{"formula": "YScN2", "sg": "P4/nmm", "case": "2 + 2 superlattice", "xc": "PET-OMat-S (machine-learned potential)", "cell volume per atom [Å^3/atom]": 13}